Calculated properties

- MgSnB4 (P6/mmm): PET-MAD-S 1.6 (machine-learned potential) c44 61.10 GPa, Hill-averaged Poisson ratio 0.205, aggregate compressional wave velocity VP 7.656 km/s, isotropic aggregate VS 4.662 km/s, θD from the mean sound velocity 692.0 K